{"formula": "amorphous MoO3 with 4.1 OH per nm² (a model of molybdenum's native oxide) versus methylated amorphous SiO2 (a model of SiOCH), with 2.8 Si-CH3 and 1.4 OH per nm²", "case": "initial uptake of tricarbonyl(2,3-dimethylbutadiene)ruthenium with no inhibitor, precursor at 10 Pa", "xc": "transition-state theory on optB88-vdW//r2SCAN+rVV10 (no better than guessing on published processes)", "remark": "r2SCAN+rVV10 missed its lab check on sticking probabilities; first steps on ideal surfaces, not a film's selectivity; one patch of a glass that a learned potential made; the limits are for a further step that takes 1 s or no time; the slab may have a lower form; this approach missed its lab check on selectivity; uptake on SiOCH may be too low; uptake on oxidised Mo is rough", "lower bound of log10 of the oxidized-Mo-to-SiOCH uptake-rate ratio at 150 °C": 5.9, "lower bound of log10 of the oxidized-Mo-to-SiOCH uptake-rate ratio at 250 °C": 5.0, "lower bound of log10 of the oxidized-Mo-to-SiOCH uptake-rate ratio at 350 °C": 4.4, "upper limit of log10 of the uptake rate on oxidized Mo over that on SiOCH at 150 °C": 8.8, "upper limit of log10 of the uptake rate on oxidized Mo over that on SiOCH at 250 °C": 9.2, "upper limit of log10 of the uptake rate on oxidized Mo over that on SiOCH at 350 °C": 8.9}